First-principles data

According to r2SCAN + T-matrix and Boltzmann transport, a substitutional Al impurity at the Hf site (AlHf) in monoclinic HfO₂ in P2₁/c (charge state +1, free-carrier scattering neglected, defect concentration 1 × 10²⁰ cm⁻³, directionally averaged) (remark: this method missed its lab check on dopants that give free carriers; the defect's scattering is probably a little low; the host's anharmonic force constants fit less well than usual) has a kL (T = 200 K) of 12.7 W m-1 K-1, a kL (T = 400 K) of 7.34 W m-1 K-1 and a kL (T = 600 K) of 5.34 W m-1 K-1.
According to HISS, O interstitial in 2:1:3 (In:Ga:Zn) amorphous In-Ga-Zn oxide (at a site where it rests at charge 0 as a peroxide ion, with O bonded to Zn at 2.14 Å, In at 2.27 Å, In at 2.34 Å, and O bonded to Zn at 2.06 Å, Zn at 2.07 Å, Ga at 2.23 Å, Fermi level at the conduction band minimum, against ½O2) (remark: a learned potential made the glass; not checked against measurements, and a related check on crystals missed; a single hole may be bound too weakly; one site in one model) has a defect formation energy E^f[X^q] for q = -1 of -0.12 eV.
According to r2SCAN on r2SCAN+rVV10 geometries, a surface Cl atom (bonded to Si; 0.1 Å below the surface's top heavy atom; one of 4 alike) of Si₀.₅Ge₀.₅(100)-(2×1):Cl with one Cl per dimer atom (remark: one random arrangement of the alloy) has a Bader atomic charge q(Cl) in the electronic ground state of -0.73 e and a final-state Bader charge of Cl, including the core-hole charge of -0.01 e.
At the r2SCAN+rVV10//rev-vdW-DF2 level, the decomposition step of surface-bound cyclic CH₂CH₂CH₂CH₂CH to cyclic CH₂CH₂CH₂CHCH plus adsorbed H on Ni/Si-terminated NiSi(111) (remark: not checked against measurements) shows a ΔrE for separately adsorbed species of -0.36 eV.
At the r2SCAN level, interstitial O in amorphous In-Ga oxide (In:Ga = 3:1) (at a site where it rests at charge 0 as a peroxide ion, with O bonded to In at 2.18 Å, In at 2.20 Å, In at 2.37 Å, and O bonded to Ga at 2.14 Å, In at 2.19 Å) (remark: a learned potential made the glass; not checked against measurements, and a related check on crystals missed; one site in one model) shows a (-2/0) defect level above the top of the valence band of 0.94 eV.
According to r2SCAN+rVV10, InCl₃ on a (2×2)-O overlayer at fcc hollows on Ir(111), θ_O = 1/4 ML (not dissociated, surface concentration 0.98E14 cm-2) (remark: partly dissociated, with a bond stretched by over 18%) has a Q_Bader(adsorbate), net of -0.09 e and a ΔΦ of 0.50 eV.
According to rev-vdW-DF2, CH₃I* → CH₃* + I* on Al/Co-terminated CoAl(110) (remark: this method missed its lab check; the program warned about an electronic state) has an activation barrier relative to the adsorbed reactant of 0.50 eV and an energy of the activated complex relative to the reactant in the gas phase of -0.52 eV.
At the r2SCAN on r2SCAN+rVV10 geometries level, an S atom (in F2S, which has no bond to the surface; bonded to 2 F) of reacted SF6 (split into F2S (with no bond to the surface) and 4 × F (on Ti)) on clean TiN(100) surface (at a coverage of 0.86/nm²) (remark: other products may be lower) shows a Bader atomic charge q(S) in the electronic ground state of 1.35 e.